Calculations on Hf3ZrSe8 (P-1) with r2SCAN+D3(BJ) yield an orientationally averaged effective hole mass (harmonic average) of 0.325 m_e and an E − E(C2/m ordering) of -0.037 meV/atom.